Q: What does transition-state theory on optB88-vdW//r²SCAN+rVV10 give for HfCl4 adsorbed on a full inhibitor layer of butanethiol (bound by BuSH + OH* → C4H9S* + H2O; 3.8 per nm²) on OH-terminated monoclinic HfO₂(-111) (2.3 terminal and 2.3 bridging OH nm⁻²) (1.31 nm² supercell) (remark: not checked against measurements; it binds more strongly between the inhibitors; rates may be too high at low temperature; with estimated vibrations)?
A: The Arrhenius activation energy of molecular desorption (250 °C) is 1.00 eV, the log10 of the rate constant of molecular desorption in s⁻¹ (150 °C) is 6.5, the log10 of the rate constant of molecular desorption in s⁻¹ (250 °C) is 8.8 and the log10 of the rate constant of molecular desorption in s⁻¹ (350 °C) is 10.4.

Q: What does transition-state theory on r²SCAN+rVV10 give for Mo(CO)6 adsorbed on bare TiN(100) (1.16 nm² cell) (remark: not checked against measurements)?
A: The Arrhenius activation energy of molecular desorption (250 °C) is 1.61 eV, the log10 of the prefactor of molecular desorption in s⁻¹ (250 °C) is 19.5, the log10 of the rate constant of molecular desorption in s⁻¹ (150 °C) is 0.3, the log10 of the rate constant of molecular desorption in s⁻¹ (250 °C) is 4.0, the log10 of the rate constant of molecular desorption in s⁻¹ (350 °C) is 6.5 and the log10 of the rate constant of molecular desorption in s⁻¹ (450 °C) is 8.3.

Q: What does transition-state theory on optB88-vdW//r²SCAN+rVV10 give for WOCl4 adsorbed on a full inhibitor layer of butanethiol (bound by BuSH → C4H9S* + ½ H2; 6.1 per nm²), less one molecule per cell, on W(110) (clean surface) (1.48 nm² supercell) (remark: not checked against measurements; it binds more strongly between the inhibitors; the adsorbed precursor is ionized, so this holds only at about one per cell; the reference layer relaxed to a lower form; with estimated vibrations)?
A: The Arrhenius activation energy of molecular desorption (400 °C) is 1.60 eV, the log10 of the rate constant of molecular desorption in s⁻¹ (250 °C) is 1.2, the log10 of the rate constant of molecular desorption in s⁻¹ (400 °C) is 4.7 and the log10 of the rate constant of molecular desorption in s⁻¹ (550 °C) is 6.9.

Q: What does transition-state theory on HSE06-D3(BJ)//r²SCAN+rVV10 give for tricarbonyl(trimethylenemethane)ruthenium adsorbed on a full inhibitor layer of phenylphosphonic acid (bound by PhPO3H2 + OH* → PC6H6O3* + H2O; 3.4 per nm²), less one molecule per cell, on amorphous SiO2 with 4.1 OH per nm² (1.45 nm² cell) (remark: not checked against measurements; one patch of a glass that a learned potential made; the slab has a lower form; with estimated vibrations)?
A: The Arrhenius activation energy of molecular desorption (250 °C) is 0.76 eV, the log10 of the rate constant of molecular desorption in s⁻¹ (150 °C) is 8.5, the log10 of the rate constant of molecular desorption in s⁻¹ (250 °C) is 10.3 and the log10 of the rate constant of molecular desorption in s⁻¹ (350 °C) is 11.4.

Task: estimate the transition-state theory on r²SCAN+rVV10 result for bis(ethylcyclopentadienyl)ruthenium adsorbed on a full inhibitor layer of p-toluidine (bound by toluidine → C7H8N* + ½ H2; 1.9 per nm²) on bare Ru(0001) (1.57 nm² cell) (remark: not checked against measurements; with estimated vibrations).
Answer: Arrhenius activation energy of molecular desorption (250 °C) 0.77 eV, log10 of the prefactor of molecular desorption in s⁻¹ (250 °C) 18.2, log10 of the rate constant of molecular desorption in s⁻¹ (150 °C) 9.1, log10 of the rate constant of molecular desorption in s⁻¹ (250 °C) 10.8 and log10 of the rate constant of molecular desorption in s⁻¹ (350 °C) 12.0